Calculated properties

[DFT-LDA] cubic mercury tin sulfide (Hg3SnS4) in Pm-3m, No. 221: formation energy from the elements = -0.59 eV/atom
[SevenNet-l3i5 (machine-learned potential)] tetragonal Al2 As3 Ga2 N1 in P-4m2, No. 115: formation energy from the elements = -0.26 eV/atom